When Ca2Au2PSb [No. 156] is calculated with rev-vdW-DF2 (remark: doubtful), the N(E) within ~0.4 eV of E_F is 0.280 states/eV per atom.

We ran DFT-LDA on a gallium atom occupying a zinc lattice site in Sr4Zn2AlSi5 [No. 187] (1 out of 6) (remark: doubtful: the cells may differ in a second way, such as a distortion that only some of them made, so their differences needn't come from the stated change) and found that its N(E) within ~0.4 eV of E_F is 0.384 states/eV per atom.

When the (100) surface of TlNbOF4 [C2] (4.6 Å film) is calculated with HISS, the ionization energy is 9.77 eV.

We ran SevenNet-0 (machine-learned potential) on the neutral gallium vacancy (next to 4 Sb) in Ga7P3As2Sb2 [No. 8] (42-atom host supercell, chemical potentials taken from the elemental phases) and found that its formation energy E_f is 0.40 eV.

We ran PBEsol+D3(BJ) on NaSrCuF6 [No. 149] and found that its maximum atom-resolved spin moment is 1.112 μ_B.

We ran r²SCAN on a copper atom occupying a magnesium lattice site in Mg2Pt9Ag [No. 123] (1 out of 4) and found that its length of lattice vector a is 3.944 angstrom, its c lattice constant is 11.72 angstrom, its ⟨d_NN⟩ (dopant site, 12-fold coordination) is 2.751 angstrom and its volumetric strain based on volume per atom is -0.850 %.

When a neutral zinc-on-nickel antisite defect (site 1 of 2) in Ni6ZnSn [No. 187] (periodic cell with 24 atoms) is calculated with r2SCAN+rVV10 (remark: doubtful), the spin polarisation in the vicinity of the Fermi level is -23.51 % and the net μ_spin per cell is 2.319 μ_B.

We ran r²SCAN on Cd4ZrTiO8 [P2221] and found that its energy at which optical absorption first reaches 10 per micrometre is 3.374 eV, its reflectance at 589 nm is 15.24 %, its real refractive index (589 nm) is 2.281, its optical extinction coefficient at a wavelength of 589 nm is 0.000, its real refractive index (193 nm) is 2.006 and its optical extinction coefficient at a wavelength of 193 nm is 0.962.

We ran r²SCAN on Ni substituting for Pt in LaPt4Ag [F-43m] (1 in 16) and found that its length of lattice vector a is 7.607 angstrom, its ⟨d_NN⟩ (dopant site, 6-fold coordination) is 2.602 angstrom and its volumetric strain based on volume per atom is -1.185 %.

When Ba3FeTaNbO9 [P3m1] is calculated with GGA-PBEsol, the enthalpy of mixing ΔH_mix from the P-3m1 end members Ba3FeTa2O9 and Ba3FeNb2O9 is -0.550 meV atom⁻¹, the ν (Hill average) is 0.281, the longitudinal sound velocity v_l (polycrystalline) is 5.984 km/s, the S-wave velocity of the polycrystalline material is 3.303 km/s and the Debye temperature from elastic constants is 461.5 K.

When Cu2Ga2TeS3 [No. 5] is calculated with GGA-PBEsol, the energy at which optical absorption first reaches 10 per micrometre is 1.768 eV, the reflectance at 589 nm is 35.11 %, the real refractive index (589 nm) is 3.573, the optical extinction coefficient at a wavelength of 589 nm is 1.054, the real refractive index (193 nm) is 2.011 and the optical extinction coefficient at a wavelength of 193 nm is 2.254.

When a neutral Te-on-Se antisite in PbCd3SeTe3 [Pmm2] (32-atom cell) is calculated with HSE, the theoretical max. energy gap near E_F is 1.675 eV and the theoretical HOMO-LUMO gap is 1.675 eV.